Calculated properties

crystal; method; shortest adsorbate-to-substrate C–Cu bond distance [Å]; shortest adsorbate-to-substrate O–Cu bond distance [Å]; length of the longest C-C bond within the adsorbed species [Å]; maximum C-H bond length within the adsorbate [Å]; d_C–O of the adsorbed species [Å]
CCCHCHCHO adsorbate on Cu(111); rev-vdW-DF2; 1.97; 2.00; 1.41; 1.11; 1.27